Compound  System  Method  Remark  Energy of mixing from BN and BP as such sheets [meV/atom]
B4PN3  2D sheet  MACE-MPA-0 (machine-learned potential)  doubtful: the cell and its end members may not have kept one structure  422.6